Computed values

With DFT-r2SCAN, we obtain for Zr_Ta (site 2 of 4) in Nb₄Ta₄AsP₇ (Cm) (1/8 substitution) a N(E) within ~0.4 eV of E_F of 0.300 states/eV per atom.
With DFT-PBEsol, we obtain for Hf_Ti (next to 12 Co, 2 Ta and 2 Ti) in intermetallic Ti₃TaCo₈ (P4̄m2) (1/6 substitution) a N(E) within ~0.4 eV of E_F of 1.380 states/eV per atom, a spin polarisation of the electronic states near the Fermi level of -5.35 % and a largest single-site spin moment (m_max) of 0.167 μB.